First-principles data

1. SnSi5N8 (space group Pm), In substituting for Si (site 5 of 5), 1 in 10: mBJ net spin moment of the cell 1 μB, largest spin moment on one atom 0.564 μB
2. monoclinic Hf3TiS7Se (space group Cm), neutral sulfur vacancy (V_S) (site 6 of 7), 36-atom simulation cell: r2SCAN+rVV10 net spin moment of the cell 2 μB, largest spin moment on one atom 0.593 μB